Computed values

Formula  Case  Functional  Remark  Mean reaction energy (from zero up to this coverage) [eV]
Al(111) + 4.8 Cl/nm² (adsorbed on the bare surface)  reaction HCl(g) → Cl(surface) + 1/2 H2(g), 0.83 nm² slab cell  rev-vdW-DF2//r2SCAN+rVV10  r2SCAN+rVV10 missed its lab check; a rebuilt layer, which a real surface needn't reach  -1.31
bare m-HfO2(001) + 0.9 HCl(ads)/nm² in a rearranged geometry  reaction HCl(g) → HCl(surface, split or whole), 1.05 nm² slab cell  rev-vdW-DF2//r2SCAN+rVV10  not checked against measurements  -2.63